Ti4Ga2N(0 0 1) slab [P4/mmm] by r2SCAN meta-GGA => surface energy 2.14 J/m²
Zr3P [Pnma] by DFT (PBEsol) => net moment 0.00 μB per atom
hexagonal Ti(0001)/cubic CuI(111)B stack, coincidence cell 3 by r2SCAN+rVV10 (remark: this method failed a lab check: work of separation) => work of separation 2.45 J/m²
Fm-3m CdF2(111) on P42/mnm SnO2(100) by r2SCAN+rVV10 => work of separation 1.51 J/m², shortest distance across 2.05 Å, interface dipole -1.26 eV
tetragonal BaTiO3(100)/cubic BaZrO3(110) stack by r2SCAN+rVV10 => work of separation 1.96 J/m², shortest distance across 1.84 Å, interface dipole 0.213 eV
Fm-3m BaF2(111) on Fm-3m KCl(100) by r2SCAN+rVV10 => work of separation 0.253 J/m², shortest distance across 2.69 Å, interface dipole 0.0319 eV
P42/mnm SnO2(101) on R-3m LiRhO2(10-14) by r2SCAN+rVV10 => work of separation 1.74 J/m², shortest distance across 1.86 Å, interface dipole 1.67 eV
Ru4Be3Si [P4/mmm] by r2SCAN meta-GGA => calculated band gap 0.00 eV
hexagonal Mg(0001)/hexagonal V2AlC(0001) stack by r2SCAN+rVV10 => work of separation 2.71 J/m², shortest distance across 2.68 Å, contact potential -1.02 eV
hexagonal Co(10-11)/cubic CaO(100) interface by r2SCAN+rVV10 with HSE06 band edges (remark: this method failed a lab check: a barrier's change between two metals on one substrate) => electron barrier 2.45 eV, hole barrier 2.86 eV
cubic BaF2(110)/tetragonal HfO2(100) by r2SCAN+rVV10 with HSE06 band edges => valence offset (film less substrate) -1.98 eV, conduction offset (film less substrate) 0.546 eV
Y3NiRh2Al3(21-31) slab [P-62m], non-spin-polarized by DFT (PBEsol) => surface energy 1.59 J/m²